DFT results

r2SCAN+rVV10 gives the reaction Si-Si + NH3 → Si-NH2 + H-Si of one molecule with one Si-Si bond in amorphous SiO_x (x = 1.75) in a supercell of composition Si40O70 (one typical site, d(Si–Si) = 2.32 Å, attacked Si bound to 3 O + 1 Si, leaving Si to 2 O + 2 Si, ∠(attacked–leaving–neighbor) = 106°, 106°, 117°) (remark: barely checked against measurements; the glass is a bond-switching model; probably about 0.2 eV too low, to judge by coupled cluster on molecules; the search may have missed a lower form) a transition-state energy (relative to the free gas and the empty glass) of 2.80 eV.